compound  space group  system  method  remark  result
copper  Fm-3m, no. 225  brittle cleavage along a (111) sheet of Al solutes occupying Cu lattice sites, 2.01 Al per nm² or 1 per 9 primitive cells of the plane, neutral cell, cut between atomic planes 2.06 Å apart, with Al on the relaxed surface after cleaving  DFT (r2SCAN)  -  QTAIM atomic charge q(Al) 1.36 e; minimum Al-Cu distance 2.531 angstrom; signed perpendicular distance Δz of Al above the outermost atom of the host 0.09 angstrom
tungsten disilicide  I4/mmm, no. 139  Sb diffusion via vacancies, on Si's site, paired with a vacancy of Si, rich limits set by the pure elements or spontaneous vacancies, ignoring other compounds  RPBE on r²SCAN geometries  the same calculation in r2SCAN missed its lab check; may not be converged with the cell's size; diffusion in real samples may be far faster  activation energy of diffusion with equilibrium vacancies, W-rich 1.33 eV; activation energy of diffusion with equilibrium vacancies, Si-rich 1.79 eV